Calculated properties

YTeF [P4/nmm] was studied in hybrid DFT (HSE06), where its computed smallest valence-to-conduction band gap at the same k-point equals 1.047 eV.
Within B1WC, YOBr (yttrium oxybromide) [P4/nmm] is found to have a computed bandgap energy of 5.71 eV.